r²SCAN+rVV10 predicts that monoclinic C10H8Cl2O3 (Cc) has a distance to the next valence band of 0.00 eV.
r²SCAN+U predicts that trigonal AlVWO6 (P-31c) has an electron density of states mass of 5.1 m_e, an effective density of conduction states at 300 K of 2.9e+20 per cm³, a distance to the next conduction band of its spin of 0.53 eV, a hole mass of 4.6 m_e, a hole density of states mass of 9.0 m_e and an effective density of valence states at 300 K of 6.8e+20 per cm³.
r2SCAN predicts that TiCoRuZn (F-43m) has a reflectance (450 nm) of 55 %, a reflectance (550 nm) of 55 %, a reflectance (633 nm) of 50 % and a reflectance (650 nm) of 50 %.
r2SCAN gives tetragonal Mn2As (P4/nmm) a mean Bader charge (Mn) of 0.64 e and a mean Bader charge (As) of -1.27 e.